Simulation summary

Interstitial Ta in monoclinic HfO2 in P21/c (charge -2, spin 1/2, about C1 symmetry, nucleus: Hf with 7 O at 2.09 to 2.26 Å, 2.86 Å from the atom with the most spin) was studied in PBEsol on HSE06 geometries (remark: hardly checked against measurements for such a metal; this charge is never the stable one; the orbital term is left out, and may be large; the isotropic part lacks core polarization), where its A_iso(¹⁷⁷Hf) equals -9.91 MHz and its dipolar ¹⁷⁷Hf hyperfine coupling constant T (A∥ = a_iso + 2T) equals -2.00 MHz.